DFT results

| compound | symmetry | case | theory | result |
|---|---|---|---|---|
| Ba3ZrSn2O9 | P-3m1 | - | SevenNet-0+D3(BJ) (machine-learned potential) | volume 15 Å^3/atom |
| TaInPCl | - | two-dimensional structure, both in-plane lattice constants changed by +3% | LDA | elastic strain energy 18.05 meV per atom; average in-plane stress (tensile positive) 4.337 N/m |